DFT results

Crystal	Space group	System	Method	Remark	Surface energy per unit area [J m-2]
orthorhombic V2Fe3RuBeSi	#25	(111)-oriented surface, non-spin-polarized	DFT (r2SCAN)	-	3.43
MgHf2O5	Cmcm	(023) surface	DFT (r2SCAN)	-	1.18
La4SbO4I	C2/m	(310) surface	DFT (r2SCAN)	-	0.63
monoclinic SnTeSe	#11	(10-1)-oriented surface	r2SCAN+rVV10	-	0.23
Sr2ScO3Cl	C2/m	(100) surface	r2SCAN+rVV10	-	0.43
monoclinic NaLiHgGe	#11	(010)-oriented surface	r2SCAN+rVV10	perhaps lowered by a distortion	0.55
triclinic AgNiFe9F30	#2	(100)-oriented surface	r2SCAN+U	-	0.67
tetragonal Ca4MgNiSi2	#140	(301)-oriented surface, non-spin-polarized	DFT (r2SCAN)	-	0.91